Calculated properties

Within MACE-MPA-0+D3(BJ) (machine-learned potential), ordered In₀.₄Ga₀.₄Al₀.₂As₀.₆Sb₀.₄ (#8) is found to have an incompressibility of 57 GPa.
GaAl₂Ir₃Sr₃Ba₃ (#8) was studied in DFT (PBEsol), where its incompressibility equals 24 GPa.
Within r2SCAN+D3(BJ), Sb₂Te₅ (#12) is found to have an incompressibility of 11 GPa.
Within DFT (PBEsol), MgNb2C (Cm) (remark: doubtful: it relaxed to a cell whose proportions differ from the given one's by over 8%) is found to have an incompressibility of 130 GPa.
Within DFT (r2SCAN), CdNa₂GeO₄ (#82) is found to have an incompressibility of 71 GPa.
Within PET-OMAD-S (machine-learned potential), Ti₂ZrSi₂ (#127) is found to have an incompressibility of 132 GPa.
YScCu2O4 (P-3m1) was studied in MACE-MPA-0+D3(BJ) (machine-learned potential), where its incompressibility equals 125 GPa.
Within DFT (PBEsol), GaSi₂P (#122) is found to have an incompressibility of 84 GPa.
Sr4Ca4Mg3Ag (P1) was studied in PET-OMat-S (machine-learned potential), where its incompressibility equals 18 GPa.
Within DFT (PBEsol), Ti₂CoGe₂ (#127) is found to have an incompressibility of 164 GPa.
CrHfP (#189) was studied in PET-OMat-S (machine-learned potential), where its incompressibility equals 190 GPa.
Within Stillinger-Weber (force field), ordered Cd₀.₈Hg₀.₂S₀.₈Se₀.₂ (#8) is found to have an incompressibility of 60 GPa.
Within PET-OMat-S (machine-learned potential), ordered Cs₀.₅Rb₀.₅HBr₂ (#97) is found to have an incompressibility of 9 GPa.
Within PET-MAD-S 1.6 (machine-learned potential), Sc₄CSe₂S (#65) is found to have an incompressibility of 93 GPa.
CoMn₂V (#225) was studied in MACE-MPA-0 (machine-learned potential), where its incompressibility equals 96 GPa.
Within PET-OMAD-S (machine-learned potential), PbSn3TeSe3 (Amm2) is found to have an incompressibility of 42 GPa.
Within DFT (r2SCAN), HfK₂H₄F₂ (#38) is found to have an incompressibility of 49 GPa.
Au₈Pt₄La (#139) was studied in MACE-MPA-0 (machine-learned potential), where its incompressibility equals 124 GPa.
Sn₂ZrSe₆ (#162) was studied in rVV10 (remark: doubtful: it relaxed to a cell whose proportions differ from the given one's by over 8%), where its incompressibility equals 34 GPa.
Within MACE-MPA-0 (machine-learned potential), Ag₆Cu₂Pd (#71) is found to have an incompressibility of 98 GPa.
Within hybrid DFT (HSE06), In₂AlAs₃ (#36) is found to have an incompressibility of 64 GPa.
Within hybrid DFT (HSE06), VWO₄ (#109) is found to have an incompressibility of 271 GPa.
Within PET-MAD-S 1.6 (machine-learned potential), Ga₆Y₆Se₂S (#12) is found to have an incompressibility of 73 GPa.
Within MACE-MPA-0 (machine-learned potential), Bi6Cu2SiGeSe14 (P3) is found to have an incompressibility of 22 GPa.
Within DFT (r2SCAN), Sc₄AsTeSe₃ (#8) is found to have an incompressibility of 62 GPa.
Within DFT (PBEsol), Cu₅YLa₄ (#123) is found to have an incompressibility of 63 GPa.
Within MACE-MPA-0 (machine-learned potential), NiPtW (#107) is found to have an incompressibility of 243 GPa.
BiAg₂Ca₄SbS₈ (#12) was studied in PET-OMAD-S (machine-learned potential), where its incompressibility equals 63 GPa.
Within Stillinger-Weber (force field), Hg2Zn2STe3 (Cm) is found to have an incompressibility of 54 GPa.
HfRb₄Te₄ (#121) was studied in DFT (PBEsol), where its incompressibility equals 14 GPa.
MoCr₃V₁₀Ti₂ (#47) was studied in DFT (PBEsol), where its incompressibility equals 201 GPa.
Fe2Al (P-3m1) was studied in DFT (LDA), where its incompressibility equals 186 GPa.